Calculated properties

transition-state theory on optB88-vdW//r2SCAN+rVV10 (no better than guessing on published processes) gives the initial uptake of bis(ethylcyclopentadienyl)ruthenium after the inhibitor (dimethylamino)trimethylsilane (100 Pa; a layer with a one-molecule gap in each cell wherever it stays) on bare Ru(0001) versus 4H-SiC(0001), with one OH on each top Si atom (p_precursor = 10 Pa) (remark: r2SCAN+rVV10 missed its lab check on sticking probabilities; first steps on ideal surfaces, not a film's selectivity; this approach missed its lab check on selectivity; uptake on Ru(0001) may be too high; uptake on hydroxylated SiC may be too high) a log10 of the uptake rate on Ru(0001) over that on hydroxylated SiC (150 °C) of 26.8, a log10 of the uptake rate on Ru(0001) over that on hydroxylated SiC (250 °C) of 22.9 and a log10 of the uptake rate on Ru(0001) over that on hydroxylated SiC (350 °C) of 20.2.